Calculations on the Mg-doped Σ7 (0001) twist grain boundary of hcp Ru (number of solute atoms per unit GB area = 0.75 nm⁻²) with RPBE (remark: the same calculation in r2SCAN missed its lab check) yield a most negative segregation energy among the sites, from the most stable site in bulk Ru (negative = attractive) of -0.70 eV.